Compound; Theory; Remark; Rate per path of hopping in the second easiest direction (25 °C) [s⁻¹]; Rate per path of hopping in the second easiest direction (100 °C) [s⁻¹]; Rate per path of hopping in the second easiest direction (250 °C) [s⁻¹]; Rate per path of hopping in the second easiest direction (400 °C) [s⁻¹]
isolated Bi adatom on the bare InP(110) surface; transition-state theory on PBEsol with r2SCAN+rVV10's prefactor; the same calculation in r2SCAN+rVV10 missed its lab check on barriers; 0.00012; 0.22; 1200; 140000
a single Ru adatom on two layers of pseudomorphic Mo on Ru(0001); transition-state theory on PBEsol; "not checked against measurements; the search for paths was incomplete; a lower route may have been missed; the adatom is partly embedded, or the surface buckles under it; the added element's arrangement is assumed; the prefactor is assumed, and may be tenfold off"; 4.4e+06; 9.4e+07; 3.4e+09; 2.6e+10
isolated Al adatom on Cu(110) under 1.5% biaxial compressive strain; transition-state theory on r2SCAN+rVV10; not checked against measurements; 1.2e-07; 0.0011; 36; 12000
a single V adatom on bare GaN(10-10); transition-state theory on rev-vdW-DF2 with r2SCAN+rVV10's prefactor; "the same calculation in r2SCAN+rVV10 missed its lab check on barriers; the adatom is metastable, as it's lower once it enters or rearranges the surface; assumes that the spin changes freely along the path; functionals disagree on its spin"; 1.9e-29; 5.3e-21; 2.2e-11; 4.8e-06
a single Mn adatom on bare NiSi(010), in the setting Pnma, whose b is the shortest axis; transition-state theory on rev-vdW-DF2 with r2SCAN+rVV10's prefactor; "the same calculation in r2SCAN+rVV10 missed its lab check on barriers; probably depends on the cell's size; the thin slab distorts; the surface is metastable, as it has a lower form"; 9.8e-12; 5.8e-07; 0.16; 170
a single Ga adatom on bare InAs(110); transition-state theory on HSE06//r2SCAN+rVV10 with r2SCAN+rVV10's prefactor; the same calculation in r2SCAN+rVV10 missed its lab check on barriers; 95000; 2.8e+06; 1.3e+08; 1.1e+09
isolated Bi adatom on Rh(110); transition-state theory on r2SCAN+rVV10 with PBEsol's prefactor; "this method missed its lab check on barriers; the slab's magnetism may be an artefact"; 3.5e-11; 1.2e-06; 0.18; 140